Q: What does PBEsol give for La2CF2 (space group P-3m1)?
A: The C13 is 65.55 GPa, the C33 is 148.7 GPa, the C44 is 51.21 GPa, the Poisson's ratio νH in the Hill approximation is 0.291, the polycrystalline longitudinal sound velocity is 5.209 km s⁻¹ and the shear sound speed (polycrystalline) is 2.830 km s⁻¹.

Task: estimate the PBEsol result for RbScIn2Cl6 (space group R3).
Answer: C13 12.37 GPa, C33 12.24 GPa, C44 5.97 GPa, Poisson's ratio νH in the Hill approximation 0.419, polycrystalline longitudinal sound velocity 2.456 km s⁻¹ and shear sound speed (polycrystalline) 0.915 km s⁻¹

Task: estimate the PBEsol result for Hf2CCd (space group R3m, #160).
Answer: C13 57.77 GPa, C33 216.8 GPa, C44 19.73 GPa, orientationally averaged unscreened plasma frequency 3.792 eV, in-plane Drude plasma frequency 4.372 eV and c-axis unscreened plasma energy 2.214 eV

Q: What does HSE12s give for Ni2AuGa (space group P4/mmm)?
A: The C13 is 147.5 GPa, the C33 is 236.8 GPa, the C44 is 106.9 GPa, the Poisson's ratio νH in the Hill approximation is 0.313, the polycrystalline longitudinal sound velocity is 4.717 km s⁻¹ and the shear sound speed (polycrystalline) is 2.459 km s⁻¹.

Q: What does PBEsol give for AlBPSb (space group P3m1, #156)?
A: The C13 is 33.24 GPa, the C33 is 224.8 GPa, the C44 is 41.67 GPa, the Poisson's ratio νH in the Hill approximation is 0.234, the Vickers hardness predicted by an empirical model is 8.864 GPa and the polycrystalline longitudinal sound velocity is 6.418 km s⁻¹.

Q: What does PBEsol give for NaRhSe2 (space group R-3m, #166)?
A: The C13 is 37.10 GPa, the C33 is 62.50 GPa, the C44 is 22.73 GPa, the Poisson's ratio νH in the Hill approximation is 0.292, the polycrystalline longitudinal sound velocity is 4.040 km s⁻¹ and the shear sound speed (polycrystalline) is 2.188 km s⁻¹.

Q: What does PBEsol give for AgCu2Sn (space group I-4m2, #119)?
A: The C13 is 99.01 GPa, the C33 is 154.5 GPa, the C44 is 33.20 GPa, the orientationally averaged unscreened plasma frequency is 7.354 eV, the in-plane Drude plasma frequency is 7.501 eV and the c-axis unscreened plasma energy is 7.052 eV.

Q: What does PBEsol give for yttrium oxytelluride (space group P-3m1, #164)?
A: The C13 is 66.13 GPa, the C33 is 198.3 GPa, the C44 is 71.80 GPa, the Poisson's ratio νH in the Hill approximation is 0.258, the polycrystalline longitudinal sound velocity is 5.566 km s⁻¹ and the shear sound speed (polycrystalline) is 3.180 km s⁻¹.

Q: What does PBEsol give for SnGe2SiSe8 (space group P-4, #81)?
A: The C13 is 19.52 GPa, the C33 is 34.34 GPa, the C44 is 18.91 GPa, the Poisson's ratio νH in the Hill approximation is 0.246, the polycrystalline longitudinal sound velocity is 2.632 km s⁻¹ and the shear sound speed (polycrystalline) is 1.528 km s⁻¹.

Task: estimate the HSE06 result for ReInAl2 (space group I4/mmm, #139).
Answer: C13 89.28 GPa, C33 262.4 GPa, C44 74.61 GPa and Poisson's ratio νH in the Hill approximation 0.313

Q: What does vdW-DF2 give for SrCaTi2N4 (space group P4mm, #99)?
A: The C13 is 70.38 GPa, the C33 is 188.3 GPa, the C44 is 42.71 GPa and the Poisson's ratio νH in the Hill approximation is 0.361.

Task: estimate the r²SCAN result for GdAgGa2Al (space group I-4m2).
Answer: C13 58.05 GPa, C33 175.5 GPa, C44 62.62 GPa, largest on-site spin moment 7.131 μB, Poisson's ratio νH in the Hill approximation 0.242 and polycrystalline longitudinal sound velocity 4.671 km s⁻¹

Task: estimate the PBEsol result for Ca2PI (space group R3m, #160).
Answer: C13 15.41 GPa, C33 65.73 GPa, C44 6.90 GPa, Poisson's ratio νH in the Hill approximation 0.313, polycrystalline longitudinal sound velocity 4.006 km s⁻¹ and shear sound speed (polycrystalline) 2.090 km s⁻¹

Q: What does PBEsol give for TaAgPtNi (space group I-4m2, #119)?
A: The C13 is 189.7 GPa, the C33 is 321.5 GPa, the C44 is 103.7 GPa, the orientationally averaged unscreened plasma frequency is 3.516 eV, the in-plane Drude plasma frequency is 4.122 eV and the c-axis unscreened plasma energy is 1.762 eV.

Task: estimate the LDA result for ScHBrI (space group R3m, #160).
Answer: C13 9.20 GPa, C33 41.69 GPa, C44 9.25 GPa and Poisson's ratio νH in the Hill approximation 0.244

Task: estimate the PBEsol result for WMoRu2 (space group I4/mmm).
Answer: C13 255.4 GPa, C33 453.5 GPa, C44 166.2 GPa, orientationally averaged unscreened plasma frequency 8.690 eV, in-plane Drude plasma frequency 8.974 eV and c-axis unscreened plasma energy 8.091 eV